formula  case  theory  remark  absolute value of the vacuum-level discontinuity across the film [eV]  ionization energy shift with respect to the bare film (referenced to the bulk band edge, average of both faces) [eV]
a free-standing (111) film of 5 cation layers cut from monoclinic (P21/c) Hf0.5Zr0.5O2  Hf and Zr in alternate planes, with 1 HF taken up on each face per 49 Å² cell  r²SCAN+rVV10  not checked against measurements; sensitive to the arrangement of H  0.02  0.41